Computed values

ZrW2Cr2MoN6 (space group P312) was studied in MACE-MPA-0 (machine-learned potential) (remark: doubtful: the cell and its end members may not have kept one structure), where its ZrW2Mo3N6–ZrW2Cr3N6 mixing energy (P312 endmembers as reference) equals 4.759 meV/atom.